Within r2SCAN+rVV10, As3RhZn3 (R-3) is found to have a net magnetic moment μ of 0.00 μB per atom.
Within DFT (r2SCAN), GaIr2Nb (I4/mmm) is found to have a net magnetic moment μ of 0.00 μB per atom.
As8Mn7Ni8Ta (Pmm2) was studied in DFT (r2SCAN), where its net magnetic moment μ equals 1.25 μB per atom.
BZr (Cmcm) was studied in DFT (r2SCAN) (remark: the magnetic order is undecided), where its net magnetic moment μ equals 0.12 μB per atom.
Within r2SCAN+rVV10, CuO6W2 (Immm) is found to have a net magnetic moment μ of 0.00 μB per atom.
Within DFT (r2SCAN), B2O3 (I213) is found to have a net magnetic moment μ of 0.00 μB per atom.
Within DFT (PBEsol), CaCoMgNi3 (R3m) (remark: the magnetic order is undecided) is found to have a net magnetic moment μ of 0.40 μB per atom.
Within r2SCAN+rVV10, S4SnZr (P2_1/m) is found to have a net magnetic moment μ of 0.00 μB per atom.